Computed values

- AgNbO3 (space group P4mm): HSE06 density 6.622 g/cm³, avg. NN distance rNN 2.057 Å, lattice parameter a 3.922 Å, length of lattice vector c 4.056 Å, Ag-site bond length averaged over the 4 nearest neighbours 2.678 Å [observed: AgNbO3 (perovskite type): density 6.782 g/cm³ (X-ray cell volume)]
- LiCuGa2Se3S (space group P1): HSE06 density 4.559 g/cm³, avg. NN distance rNN 2.361 Å, lattice parameter a 5.632 Å, lattice constant b 5.687 Å, length of lattice vector c 6.737 Å, mean Se–neighbor distance (4 nearest neighbors) 2.452 Å